## manganese metavanadate (MnV₂O₆) (C2/c, no. 15)
r²SCAN+U results
rms displacement along one axis at 298 K (Mn): 0.102 Å
rms displacement along one axis at 298 K (V): 0.105 Å
rms displacement along one axis at 298 K (O): 0.133 Å

## InAlMoO6 (P42nm)
r2SCAN results
rms displacement along one axis at 298 K (In): 0.066 Å
rms displacement along one axis at 298 K (Al): 0.064 Å
rms displacement along one axis at 298 K (Mo): 0.055 Å
rms displacement along one axis at 298 K (O): 0.073 Å

## lanthanum hafnium oxide pyrochlore
r2SCAN results
rms displacement along one axis at 298 K (La): 0.081 Å
rms displacement along one axis at 298 K (Hf): 0.057 Å
rms displacement along one axis at 298 K (O): 0.080 Å

## Na₂CaVO(PO₄)₂ (Pnma, no. 62)
r²SCAN+U results
rms displacement along one axis at 298 K (Na): 0.111 Å
rms displacement along one axis at 298 K (Ca): 0.086 Å
rms displacement along one axis at 298 K (V): 0.067 Å
rms displacement along one axis at 298 K (P): 0.065 Å
rms displacement along one axis at 298 K (O): 0.089 Å